First-principles data

| compound | space group | case | theory | remark | result |
|---|---|---|---|---|---|
| Pt2NiSi4 | R-3m | neutral Pt-on-Si antisite (9-fold site), 28-atom cell, μi = μi(pure element) | PET-OMAD-S (machine-learned potential) | - | energy of formation 0.72 eV |
| Pt3Cu7 | C2/m | - | PBEsol | without LO-TO splitting | ω_max(Γ) 242 cm^-1 |
| TlFeS2 | C2/m | (100)-oriented surface, t_film = 5.0 Å | r²SCAN+rVV10 | - | DOS within ~0.2 eV of EF 0.319 states/eV per atom; spin polarization P close to the Fermi level 98.16 %; maximum site-projected spin moment 2.584 μ_B |
| Ca3Al2Ge4 | C2/m | (010)-oriented surface, t_film = 4.1 Å | HSE06 | - | theoretical bandgap energy 0.00 eV |
| Mg2LaCo9 | C2/m | - | PBEsol | - | lattice parameter a 8.408 angstrom; unit-cell parameter b 4.854 angstrom; c-axis lattice parameter 8.289 angstrom |
| YAgSSe | Cmm2 | neutral S-on-Se antisite, 32-atom cell, from the pure elements | TM | doubtful: it includes the strain energy of another functional's geometry | energy of formation -0.26 eV |
| Mg2SnSiAs4 | I-4 | (100)-oriented surface, t_film = 6.0 Å | PBEsol | - | specific surface energy 0.59 J m⁻² |
| ordered YSn0.75Si1.25 | C2 | - | PET-OMAD-S (machine-learned potential) | - | bulk modulus B0 69 GPa |